Calculated properties

formula & symmetry & system & method & density of states within about 0.4 eV of the Fermi energy [states/eV per atom] \\
\hline
WTi2SnS8 & C2/m & neutral W interstitial, 36-atom cell & DFT (r2SCAN) & 0.318 \\